Computed values

compound & symmetry & case & theory & remark & ionization potential (IP) [eV] \\
\hline
AlB3N4 & - & sheet & rSCAN & - & 5.86 \\
(110) anatase-type zirconium dioxide surface & I4_1/amd, No. 141 & 5.6-Å-thick slab & HSE06@PBE & - & 7.92 \\
(110) orthorhombic La1 O1 S1 surface & Cmce, No. 64 & 13.4-Å-thick slab & HSE06+D3(BJ) & - & 4.04 \\
(11-20) trigonal Al2 B1 In1 P4 surface & P3m1, No. 156 & 9.4-Å-thick slab & DFT-LDA & - & 5.15 \\
(10-10) trigonal lithium hexafluorohafnate surface & P-31m, No. 162 & 17.2-Å-thick slab & GGA-PBEsol & - & 8.81 \\
BiSbSe2Te & - & neutral Bi-on-Te antisite (next to 4 Bi and 2 Sb) in a sheet, 20-atom cell & DFT-LDA & - & 5.59 \\
Bi2SbAsSeTe5 & Pm & sheet, 2 layers & PBE+D3(BJ) & doubtful & 4.84 \\
monoclinic Mo2 S1 Se3 & Cm, No. 8 & ultrathin sheet, number of layers: 3 & r2SCAN+rVV10 & doubtful & 4.81 \\
(001) rock-salt calcium selenide surface & - & 14.7-Å-thick slab & GGA-PBEsol & - & 4.77 \\
MgPb4SnS6 & P2/m & (110) surface, 3.6 Å film & HSE06 hybrid DFT & - & 4.12 \\
(11-20) rhombohedral Bi1 Na1 S1 Se1 surface & R3m, No. 160 & 6.1-Å-thick slab & r2SCAN+D4 & - & 4.77 \\
(010) monoclinic Pb3 Se2 Te1 surface & P2_1/m, No. 11 & 6.6-Å-thick slab & r2SCAN meta-GGA & - & 4.64 \\
(001) tetragonal lithium aluminum oxide surface & P4_12_12, No. 92 & 7.8-Å-thick slab & GGA-PBEsol & - & 6.34 \\
magnesium aluminum hydride & - & ultrathin sheet & r2SCAN meta-GGA & - & 8.17 \\
high-temperature clinoenstatite (magnesium metasilicate) & C2/c, No. 15 & (001) surface, 7.4-Å-thick slab & r2SCAN+rVV10 & - & 6.18 \\
Al5 Ga1 Se6 & - & ultrathin sheet & r2SCAN meta-GGA & doubtful & 5.91 \\